{"compound": "YAG (yttrium aluminium garnet)", "space_group": "#230", "system": "Zn incorporated on the Y sublattice", "method": "DD-RSH-CAM", "remark": "this charge state isn't settled", "nearest-neighbour distance d_NN of Zn (neighbour: O), charge +3 [Å]": 1.98, "displacement of Zn from the lattice site in charge state +3 [Å]": 0.74}